First-principles data

TlNpGeO5 in C2/c; r²SCAN shifted to the HSE06 gap; refractive index at long wavelengths: 2.08; electronic permittivity: 4.32; refractive index at 589 nm: 2.16; birefringence at long wavelengths: 0.053; birefringence at 589 nm: 0.052; onset of direct absorption at 1 per μm: 2.63 eV